## tetragonal SnNb2Pb3O9 (#99)
DFT-PBEsol results
formation enthalpy: -1.89 eV atom⁻¹

## tetragonal Cu2GePAs (#99)
PET-OMat-S (machine-learned potential) results
formation enthalpy: 0.16 eV atom⁻¹

## orthorhombic ZrWSi2 (#26)
MACE-MPA-0 (machine-learned potential) results
formation enthalpy: -0.37 eV atom⁻¹

## trigonal Al3B5Sb8 (#156)
PET-OMAD-S (machine-learned potential) results
remark: doubtful: it includes the strain energy of another functional's geometry
formation enthalpy: 0.42 eV atom⁻¹

## tetragonal AuAsO2 (#99)
DFT-PBE results
formation enthalpy: -0.09 eV atom⁻¹

## CuAu-I ordered In0.5Ga0.5As (#115)
DFT-PBE results
formation enthalpy: -0.28 eV atom⁻¹

## orthorhombic NbW2CrC4 (#25)
WC results
formation enthalpy: -0.16 eV atom⁻¹

## trigonal ZrSi4C5 (#156)
MACE-MPA-0 (machine-learned potential) results
formation enthalpy: -0.09 eV atom⁻¹